Computed values

ZnAlON (Pmc21), (110) surface
functional: r2SCAN+rVV10
specific surface energy: 2.0 J m-2

HgMgTe₂ (001) (P4̄m2)
functional: r2SCAN
specific surface energy: 0.1 J m-2

Cu₃Si₂Sr (001) (C2/m)
functional: r2SCAN
specific surface energy: 0.9 J m-2

yttrium aluminum garnet (Al₅O₁₂Y₃), (100)-oriented surface
functional: r2SCAN
specific surface energy: 1.8 J m-2

Al₂BeN₄Si (100) (Pmn2₁)
functional: r2SCAN
specific surface energy: 2.5 J m-2

As₃Cu₂Gd₂O (001) (P4/nmm)
functional: r2SCAN
specific surface energy: 0.9 J m-2

chalcopyrite AgInTe₂ (100)
functional: r2SCAN
remark: perhaps lowered by a distortion
specific surface energy: 0.4 J m-2

CuLi₂O₂ (103) (Immm)
functional: r2SCAN
specific surface energy: 0.8 J m-2

Er4CdS7 (Cm), (101) surface
functional: r2SCAN+rVV10
specific surface energy: 0.8 J m-2

Ti2MnBe (Fm-3m), (100) surface, no spin
functional: r2SCAN
specific surface energy: 2.8 J m-2

Ti2GaGe3 (Amm2), (102) surface
functional: r2SCAN
specific surface energy: 1.4 J m-2

GeO₅Y₂ (201̄) (C2/c)
functional: r2SCAN
specific surface energy: 1.0 J m-2

CuPt-ordered InGaP2 (R3m), (10-11) surface
functional: r2SCAN+rVV10
remark: may be polar
specific surface energy: 1.1 J m-2

HfMoZn₄ (110) (F4̄3m)
functional: r2SCAN
specific surface energy: 2.0 J m-2

As₂S₅ (110) (P2₁/c)
functional: r2SCAN
specific surface energy: 0.1 J m-2

Ba3V2O8 (R-3m), (0001) surface
functional: r2SCAN+rVV10
specific surface energy: 0.7 J m-2